First-principles data

Within HSE06, a Ca_Ga-Fe_Ga pair in beta-Ga2O3 is found to have a charge-state transition level (+1/0) referenced to the VBM of 0.62 eV, a charge-state transition level (+1/0) under the CBM of 3.57 eV, a charge-state transition level (0/-1) referenced to the VBM of 1.29 eV and a charge-state transition level (0/-1) under the CBM of 2.90 eV.

Br_Se in alpha-SnSe [Pnma] was studied in r2SCAN+rVV10 with HSE06 band edges (remark: further charges may be stable), where its charge-state transition level (+1/0) referenced to the VBM equals 1.04 eV and its charge-state transition level (+1/0) under the CBM equals 0.00 eV.

Within r2SCAN, a C_O-H_i pair in m-HfO2 (remark: C_O–H_i(+7) may not be converged; C_O–H_i(+5) may not be converged) is found to have a charge-state transition level (+7/+5) referenced to the VBM of 0.57 eV.

Within HSE06, Al on Si's site in orthorhombic Sr2Si [Pnma] is found to have a charge-state transition level (+1/0) referenced to the VBM of 0.14 eV, a charge-state transition level (+1/0) under the CBM of 0.68 eV, a charge-state transition level (0/-1) referenced to the VBM of 0.50 eV and a charge-state transition level (0/-1) under the CBM of 0.32 eV.

Within HSE06, V_Ag in Ag2SeF6 [P42/mnm] (remark: further charges may be stable; By its imaginary polar vibration the perfect crystal would distort at 0 K, and these numbers are for the undistorted form) is found to have a charge-state transition level (0/-1) referenced to the VBM of 1.48 eV and a charge-state transition level (0/-1) under the CBM of 2.69 eV.

V_S in hexagonal CdS was studied in r2SCAN+rVV10 with HSE06 band edges (remark: further charges may be stable), where its charge-state transition level (+2/0) referenced to the VBM equals 1.06 eV and its charge-state transition level (+2/0) under the CBM equals 1.17 eV.

Within HSE06, H_i in cubic RuSe2 is found to have a charge-state transition level (+1/0) referenced to the VBM of 1.25 eV and a charge-state transition level (+1/0) under the CBM of 0.01 eV.

Within HSE06, Sc vacancy in zircon-type ScVO4 [I41/amd] (remark: further charges may be stable) is found to have a charge-state transition level (-1/-3) referenced to the VBM of 1.76 eV and a charge-state transition level (-1/-3) under the CBM of 2.48 eV.